Simulation summary

PBEsol predicts that O diffusion along the Σ7 (111) twist grain boundary in fcc Cu (remark: the same calculation in r2SCAN missed its lab check) has an energy of the substitutional O above the most stable state of O there of 0.48 eV and an energy of the interstitial O above the most stable state of O there of 0.00 eV.

r2SCAN+rVV10//rev-vdW-DF2 predicts that SiH3Cl adsorbed on Si-terminated C54-TiSi2(111) precovered with 3.9 (Cp) per nm² (1.82 nm² cell) (remark: the same calculation in rev-vdW-DF2 missed its lab check on clean surfaces; the layer has a lower arrangement that the search missed) has an adsorption energy (negative if bound) of -0.42 eV.

r2SCAN+rVV10 predicts that a surface Hf atom (bonded to 5 F and 2 O, and to C of the adsorbate; 0.8 Å below the adsorbate-free surface's top heavy atom) beside intact adsorbed MgCp2 on fluorinated monoclinic HfO2(-111) surface (18.3 F/nm²) (adsorption density 0.76 nm⁻²) (remark: the surface is metastable, as it has a lower form; partly dissociated, with a bond stretched by over 18%; a bond of the surface opens) has a shortest bond length Hf-F of 1.94 Å, a longest bond length Hf-F of 2.26 Å, a shortest bond length Hf-O of 2.24 Å, a longest bond length Hf-O of 2.78 Å and a bond length Hf-C (to the adsorbate) of 2.30 Å.

r2SCAN predicts that an O atom (bonded to 3 In and 1 Ga; 2.90 Å from the defect) (the lower in shift of 2 such) at an O vacancy (charge 0; the missing O was bonded to 3 In and 1 Ga; nearest metals Ga at 1.6 Å, In at 2.0 Å, In at 2.3 Å, In at 2.7 Å and Ga at 3.4 Å) in a-In-Ga-O (cation ratio In:Ga = 3:1) (remark: not checked against measurements; a learned potential made the glass; it may ionize in a larger cell; with the core hole its sign may differ) has an initial-state O 1s binding-energy shift (relative to its element's mean in the defect-free film) of -0.17 eV and an initial-state O 1s binding-energy shift (relative to the same atom without the defect) of 0.08 eV.

r2SCAN gives tellurium substituting for oxygen in bixbyite indium(III) oxide (spin-polarized, total moment 0 μB at charge state +4 and 1 μB at charge state +3) (remark: it has rearranged away from the named sites; one charge is never the lowest (negative U); this method missed its lab check) a transition level above valence band (+4/+3) of 1.16 eV and a transition level below conduction band (+4/+3) of 0.51 eV.

r2SCAN-D4/SMD//B3LYP-D4 gives the aqueous cleavage of the Si-O bond of Si(OH)3-OAs(OH)2 (a cluster model of arsenic-doped oxide) by two HF (3 further explicit waters, etchant at 1 mol/L, its parts already together, associative path) (remark: this method missed its lab check; the change with temperature is unreliable) a log10 of the Eyring rate per bond in s⁻¹ (80 °C, 1 mol/L of preassociated etchant) of 4.0.

r2SCAN+rVV10 gives the etch step (*C)3CH + CF3(g) → (*C)3C• + CHF3(g) (CF3• taking H) on fully H-terminated diamond(111) (1 ML, one H per top-layer C) (supercell cross-section 0.88 nm²) (remark: its k-points omit Γ, so the gap may be too wide) a lowest unoccupied level of the slab (after the step, with any gaseous product gone, relative to vacuum) of -1.83 eV.

HSE06 on r2SCAN geometries gives a Zn atom (bonded to 4 O; 2.54 Å from the defect) at interstitial H (charge -1; as a hydroxyl; nearest metals Ga at 2.4 Å, Ga at 2.5 Å, Zn at 2.5 Å, In at 2.7 Å and In at 2.7 Å) in amorphous phase of In-Ga-Zn-O with 3:2:1 cation stoichiometry (remark: such values missed their lab check; a learned potential made the glass; it may ionize in a larger cell; metals trap two of the electrons, and in HSE06 such forms are almost never as stable as charge +1) a quadrupole coupling C_Q of ⁶⁷Zn of 24.8 MHz.

rev-vdW-DF2 gives Al(CH3)3 adsorbed on Al/Sc-terminated Al3Sc(111) precovered with 7.7 Br per nm² (1.16 nm² cell) (remark: this method missed its lab check on clean surfaces; it binds differently on the clean surface) a change in adsorption energy from the clean surface (positive if weaker) of 0.61 eV.

r2SCAN on HSE06 geometries gives nitrogen substituting for oxygen complexed with yttrium substituting for titanium in anatase (titania) (charge +1, spin 1/2, about Cs symmetry, nucleus: N with 1 O at 1.34 Å, 2 Ti at 1.98 to 2.13 Å and 1 Y at 2.42 Å, part of the defect and with the most spin) (remark: in a test radical the isotropic part was over 25% off the all-electron value) an isotropic ¹⁴N hyperfine coupling a of 44.1 MHz and an axial ¹⁴N hyperfine coupling b (A∥ = a + 2b) of 35.5 MHz.

r2SCAN+rVV10 gives Pca2₁ HfO2 with 12.5% Sc on cation sites, compensated by vacancies on 3.12% of O sites (0% biaxially strained (001) film, disorder represented by a single Hf28Sc4O62 SQS, concerted polarization flip via Pbcm as the oxygens pass between cations from one side of their plane to the other) (remark: not checked against measurements) a switching barrier of 158.1 meV per formula unit, an energy of the reversed state relative to the start, with the dopants left in place of 7.2 meV per formula unit and a spontaneous polarization (half the charge switched along c) of 70.4 μC/cm².

HSE06 on r2SCAN geometries predicts that an O atom (bonded to 3 In and 1 Zn; 3.97 Å from the defect) at interstitial H (charge -1; as a hydroxyl; nearest metals Zn at 2.6 Å, Zn at 2.6 Å, In at 2.6 Å, In at 2.6 Å and Ga at 2.7 Å) in amorphous phase of In-Ga-Zn-O with 5:1:3 cation stoichiometry (remark: such values missed their lab check; a learned potential made the glass; metals trap two of the electrons, and in HSE06 such forms are almost never as stable as charge +1; includes a lasting rearrangement of the glass) has a quadrupole coupling C_Q of ¹⁷O of 2.62 MHz.

RPBE gives SiC (silicon carbide) [No. 216] (under hydrostatic tension) (remark: not checked against measurements) an ideal hydrostatic tensile strength (first peak of the true stress) of 35.3 GPa and an engineering mean linear strain at the peak stress of 16 %.

r2SCAN+rVV10 predicts that the band of the Ge-H stretch of GeH bonded to three Si (one mode per cell) at the reacting site before the step O-H* + SiMe3(NMe2) → O-SiMe3* + HNMe2 on Si0.5Ge0.5(100) with OH bonded to each dimer's Si and H bonded to its Ge, alternating from side to side along the dimer row (supercell cross-section 1.2 nm²) (remark: one random arrangement of the alloy) has a mean length of the stretching bonds of 1.544 Å and a Cartesian force constant between the bond's two atoms (along the bond) of 14.6 eV/Å².

rev-vdW-DF2 gives the reaction cyclo[C(CH2CH3)(Si)CHCHCHCH]* → (EtCp)* + Si* on Co/Si-terminated CoSi2(110) (remark: not checked against measurements) a reaction energy (each species adsorbed separately) of 0.00 eV.

r2SCAN ΔSCF on HSE06+D3(BJ) geometries predicts that an added F atom (bonded to 1 Hf at 1.94 Å; 0.1 Å into the monolayer WSe2 from the interface) at a Se vacancy with added 2 F (charge 0; 1.3 Å into the monolayer WSe2 from the interface) in a stack of a-HfO2 on monolayer WSe2 (remark: atoms' shifts narrowly missed their lab check; one small model of the interface) has a core-level F 1s binding energy (from the valence band maximum of monolayer WSe2, calibrated to one measured line) of 683.38 eV.

rev-vdW-DF2 gives the elementary step CHCCHO* + * → CHCCH* + O* on Rh(100) (remark: not checked against measurements) a reaction energy (each species adsorbed separately) of 0.19 eV.

r2SCAN gives Cl-doped Au Σ5 (210)[001] symmetric tilt grain boundary (fcc) (1 solute atom per 0.76 nm²) (remark: this method missed its lab check) a segregation energy from a substitutional site in bulk Au (negative if bound) (most stable site) of -0.80 eV.

PBEsol predicts that Ir at the Σ9 (114)[1-10] symmetric tilt grain boundary in bcc Mo (one solute atom per 0.84 nm²) (remark: the same calculation in r2SCAN missed its lab check) has a segregation energy from a substitutional site in bulk Mo (negative if bound) (most stable site) of -1.40 eV.

r2SCAN predicts that the O atom (of those within 4 Å) whose 1s level changes most at an O vacancy (charge +2) in amorphous phase of In-Ga-Zn-O with 4:1:1 cation stoichiometry (remark: such values missed their lab check; a learned potential made the glass; some sites include a lasting rearrangement of the glass) has a size of the quadrupole coupling C_Q of ¹⁷O (mean over the 5 sites where it's bonded to 3 In) of 5.14 MHz, a size of the quadrupole coupling C_Q of ¹⁷O (mean over the 6 sites where it's bonded to 4 In) of 2.13 MHz and a size of the quadrupole coupling C_Q of ¹⁷O (mean over the 4 sites where it's bonded to 1 In, 1 Ga and 1 Zn) of 4.93 MHz.

RPBE//rev-vdW-DF2 gives an adlayer of atomic Ni on Ni/Si-terminated NiSi(010) (axes b < a < c) (cell cross-section 1.16 nm^2) (remark: not checked against measurements; the surface itself rearranges) a mean formation energy per adsorbate (3.5 per nm², against Ni(s)) of -0.56 eV and a mean formation energy per adsorbate (6.9 per nm², against Ni(s)) of -0.39 eV.

LC-ωPBE-D3(BJ)/SMD//B3LYP-D4 predicts that the aqueous reaction of OH⁻ and N(CH3)4⁺ with Si(OH)2F-NHSiH3 (a model cluster for Si3N4) that breaks the Si–N bond (1 M pre-complexed etchant, +3 explicit H2O, associative route) (remark: this method missed its lab check; the change with temperature is unreliable; ωB97M-V's Si-N barriers are far below those from measured etch rates) has a log10 of the Eyring rate per bond in s⁻¹ (80 °C, 1 mol/L of preassociated etchant) of 2.6.

PBEsol (partly with r2SCAN force constants) + T-matrix and Boltzmann transport gives phosphorus substituting for indium in ZnInGaO4 (indium gallium zinc oxide) [No. 160] (modeled as ordered, q = +2 defects at 1E20/cm³, 300 K, single-mode relaxation-time approximation, no phonon scattering by electrons or holes) (remark: the same calculation in r2SCAN missed its lab check on dopants that give free carriers; the defect's scattering is probably a little low; the real, disordered material conducts heat much less well) a phonon mean free path (below which 50% of the heat is carried) of 220 nm.

r2SCAN gives a Zn atom (neighbours O at 1.91, 1.94, 1.97 and 2.47 Å; nearest metal Ga at 2.80 Å; 2.73 Å from the defect) at an O vacancy (charge +2; the missing O was bonded to 2 Ga and 1 Zn; nearest metals Ga at 2.0 Å, Ga at 2.4 Å, Zn at 2.7 Å, Ga at 3.5 Å and Ga at 3.7 Å) in amorphous Ga-Zn oxide (Ga:Zn = 1:1) (remark: such values missed their lab check; a learned potential made the glass) a quadrupole coupling C_Q of ⁶⁷Zn of 38.4 MHz and a field-gradient asymmetry η of 0.47.

r2SCAN predicts that interstitial C in a stack of monoclinic HfO2(010) between TiN(001) electrodes with 3.7 more O per nm² (in the electrode's outer plane at interface 1, 9.4×10¹³ per cm²) (remark: one site in one model; not checked against measurements) has a formation energy at the electrode's Fermi level (against graphite) of 1.99 eV.

PBEsol with a finer k-mesh on r2SCAN+rVV10 geometries predicts that a wurtzite Al0.67Sc0.33N(0001) capacitor with short-circuited Pt(111) electrodes (8 cation planes thick, ordered alloy with zigzag chains of the rarer cation, fcc Pt strained to fit the film, abrupt single-domain model, polarized from bottom to top, with one added H atom in the layer of cation plane 5 from the bottom, one per 55 Å², neutral cell) (remark: not checked against measurements) has a formation energy of the added H (relative to H2 at 0 K, uncorrected) of 0.42 eV.

harmonic transition-state theory on RPBE//rev-vdW-DF2 gives the reaction Ir(CH2CHCHCH2)(Cp)* → Ir(cyclo[CCHCHCHCH])(CH2CHCHCH2)* + H* on Ir(111) precovered with 5.6 CO per nm² (cell cross-section 1.61 nm^2) (remark: the barrier may be too low, as DFT didn't follow the whole path; any barrier to entering the layer is left out; may be too fast, as any rise to the separated fragments isn't counted) a log10 of the reaction probability per collision from the gas (300 °C, if the layer doesn't block it) of -14.8.

RPBE predicts that W/Pt(100) (single adatom) (remark: the same calculation in r2SCAN+rVV10 missed its lab check on barriers; the adatom is metastable, as it's lower once it enters or rearranges the surface; it may sink or react before it hops) has a hopping diffusion barrier in the easiest direction of 2.216 eV and a barrier for exchange with a surface atom of 0.008 eV.

PBEsol gives the band of the Si-O stretch of OH bonded to Si (mixed with the motion of the slab's own bonds; the higher in wavenumber of 2 such; one mode per cell) at the reacting site after the step O-HfCl3* + iPrOH → O-HfCl2(OiPr)* + HCl (earlier: HfCl4 binds at O-H and loses Cl as HCl) on Q³ α-cristobalite SiO2(101) surface (4.9 SiOH nm⁻²) (supercell cross-section 1.6 nm²) (remark: such values missed their lab check in r2SCAN+rVV10; another conformer than in r2SCAN+rVV10; the product may have lower forms) a harmonic wavenumber of 970 cm-1.

RPBE on r2SCAN+rVV10 geometries predicts that a short-circuited Mo(110)/HfO2(001)/Mo(110) capacitor with a polar Pca2_1 film (8 cation planes thick, bcc Mo strained to fit the film, abrupt single-domain model, polarization counted from cubic fluorite, with 1/2 O added for each outermost cation at its top interface, polarized away from the top interface) (remark: not checked against measurements) has an out-of-plane electric field in the film (negative if it opposes the polarization) of 3.4 MV/cm.

transition-state theory on r2SCAN+rVV10 with PBEsol's prefactor predicts that an adsorbed Mn monomer at a type-B step (triangular microfacet) on Pd(111) (remark: this method missed its lab check on barriers; the slab's magnetism may be an artefact) has a rate per path of descending the step by a hop (25 °C) of 33 s⁻¹, a rate per path of descending the step by a hop (100 °C) of 5100 s⁻¹, a rate per path of descending the step by a hop (250 °C) of 1.6e+06 s⁻¹ and a rate per path of descending the step by a hop (400 °C) of 3.9e+07 s⁻¹.

transition-state theory on rev-vdW-DF2//r2SCAN+rVV10 predicts that the reaction GeH3CH3(g) → GeH2CH3* + H* (dissociative adsorption) at the two atoms of one dimer (bare Ge and bare Ge) on clean Ge(001) 2×1 (periodic surface cell, 2.56 nm²) (remark: r2SCAN+rVV10 missed its lab check on barriers) has a log10 of the rate of crossing the barrier in s⁻¹ (from the gas at 1 Torr, per free site, 300 °C) of -0.8, a log10 of the rate of crossing the barrier in s⁻¹ (from the gas at 1 Torr, per free site, 400 °C) of -0.4, a log10 of the rate of crossing the barrier in s⁻¹ (from the gas at 1 Torr, per free site, 500 °C) of -0.1, a log10 of the rate constant of crossing the barrier in s⁻¹ (from the adsorbed state, 300 °C) of 6.6, a log10 of the rate constant of crossing the barrier in s⁻¹ (from the adsorbed state, 400 °C) of 7.5 and a log10 of the rate constant of crossing the barrier in s⁻¹ (from the adsorbed state, 500 °C) of 8.1.